Calculated properties

- MgSbSe₂I in C2/m, (010) face, film 4.0 angstroms in thickness: HISS+SOC theoretical band gap 3.02 eV
- Al2Mo4W in R3m: HSEsol theoretical band gap 0.00 eV
- PtTa₂Se₆ in C2/m, ultrathin sheet, 2-layer-thick film: HSE06+D3(BJ) theoretical band gap 0.00 eV
- Cr2Pt6B, (111) film, about 14 Å thick (on the ordered crystal's own axes), with W for the outermost Cr: DFT-HSE06 theoretical band gap 0.00 eV